Calculated properties

Crystal & Symmetry & Theory & Result \\
\hline
Zn$_{3}$PdHf$_{4}$ & P4/mmm & r²SCAN & density of states at the Fermi energy 0.51 per eV per atom \\
AgTi$_{3}$C & Cmcm & r²SCAN & nearest-neighbour Ti–C distance 2.10 Å; nearest-neighbour Ti–Ag distance 2.76 Å \\
Nb$_{4}$MnS$_{8}$ & P6$_{3}$/mmc & r²SCAN & density of states at the Fermi energy 0.39 per eV per atom \\
In$_{4}$ZnSc$_{5}$ & P4/mmm & r²SCAN & net magnetic moment μ 0.00 μB/atom \\
C$_{19}$H$_{17}$NS$_{2}$ & P$\bar{1}$ & r²SCAN+rVV10 & avg. Bader vol. (C) 10.8 Å³; avg. Bader vol. (H) 6.5 Å³; avg. Bader vol. (N) 14.9 Å³; avg. Bader vol. (S) 25.9 Å³ \\
Rh$_{5}$Zr$_{2}$As & Pbam & r²SCAN & computed band gap E$_{g}$ 0.00 eV \\
PuHgRbSe$_{3}$ & Cmcm & r²SCAN+rVV10 & m$_{e}$* 4.90 m0 \\
Ca$_{8}$Sb$_{4}$H$_{2}$O & I4/mmm & r²SCAN & E$_{hull}$ 14 meV atom⁻¹; cohesion energy 3.72 eV per atom; density 3.78 g/cm³; spin-orbit-corrected formation energy per atom -1.427 eV per atom \\
WSrF$_{6}$ & P$\bar{1}$ & HSE06 & computed minimum direct energy gap 2.35 eV \\
TiF$_{4}$ & P2$_{1}$/c & r²SCAN+rVV10 & effective hole mass for density of states calculations 21 m0; 300 K effective density of valence-band states N$_{V}$ 2.5e+21 cm^-3; energy spacing of the two uppermost valence bands 0.00 eV \\
KNpS$_{2}$O$_{8}$ & P$\bar{1}$ & r²SCAN & electron DOS effective mass 21 m0; N$_{C}$ (300 K) 2.4e+21 cm^-3; energy separation to the next conduction band of the same spin 0.00 eV; energy offset to the CBM of the other spin channel 0.83 eV; effective hole mass for density of states calculations 20 m0; 300 K effective density of valence-band states N$_{V}$ 2.3e+21 cm^-3 \\
InFe$_{2}$Y$_{2}$ & Cmmm & r²SCAN & net magnetic moment μ 0.80 μB/atom \\
Sn4OS3 & Pmn21 & HSE06 & computed band gap E$_{g}$ 1.06 eV \\
Ca3RuO6 & R-3 & r²SCAN & 11 component of the elastic stiffness tensor in Voigt notation 193 GPa; 12 component of the elastic stiffness tensor in Voigt notation 78.7 GPa; 13 component of the elastic stiffness tensor in Voigt notation 87.7 GPa; 33 component of the elastic stiffness tensor in Voigt notation 148 GPa; 44 component of the elastic stiffness tensor in Voigt notation 40.4 GPa; 14 component of the elastic stiffness tensor in Voigt notation 1.7 GPa \\
MgPdSn2 & P21/m & r²SCAN & C$_{abs}$/V of a small sphere in water (400–700 nm) 13 μm²/μm³; C$_{abs}$/V of a small sphere in water (700–1350 nm) 3.9 μm²/μm³ \\
AlIr$_{2}$HfLa & I$\bar{4}$m2 & r²SCAN & La 5d orbital occupancy per atom 2.1; barycentre of the filled part of the La 5d band referenced to the Fermi energy -2.79 eV; La 4f orbital occupancy per atom 0.2; barycentre of the filled part of the La 4f band referenced to the Fermi energy -2.23 eV; Hf 5d orbital occupancy per atom 2.9; barycentre of the filled part of the Hf 5d band referenced to the Fermi energy -2.94 eV \\